interstitial C near the interface of amorphous SiO2 on amorphous InGaZnO4, 1.4 Å into the amorphous InGaZnO4 from interface 2, bonded to 1 Ga + 2 O at charge +2, bonded to 2 O + 1 Zn at charge 0 by r2SCAN (remark: one site in one model; shallow levels aren't counted; includes a wider rearrangement of the stack; the defect moves or rebonds away from this site) → stable charge state at the VBM of amorphous InGaZnO₄ 2 e, q(E_F = E_CBM), a-InGaZnO₄ 0.00 e
Ga vacancy with 3 added H near the amorphous Al₂O₃/amorphous InGaZnO₄ interface, z = 2.2 Å into amorphous InGaZnO₄, with z = 0 at interface 1 by HISS (remark: one site in one model; shallow levels aren't counted; the passivant doesn't stay bonded at the defect; the defect moves or rebonds away from this site; includes a wider rearrangement of the stack; a more oxidized form may be more stable; its depth differs with its charge) → stable charge state at the VBM of amorphous InGaZnO₄ 4 e, q(E_F = E_CBM), a-InGaZnO₄ 0.00 e